formula	case	method	remark	suppression of the phonon thermal conductivity at 300 K [%]	thermal resistivity increment ΔW (300 K) [m K/kW]
4H-SiC	Se_C, 4H phase, 1×10²⁰ cm⁻³ defects on C h sites, charge state +2, without free-carrier scattering, orientationally averaged	HSE06 (partly with r2SCAN force constants) + T-matrix and Boltzmann transport	the same calculation in r2SCAN missed its lab check on dopants that give free carriers; the defect's scattering is probably a little low	61	3.3